crystal	space group	method	formation energy [eV/atom]
CuFe<sub>3</sub>N	Pm-3m	LDA	-0.2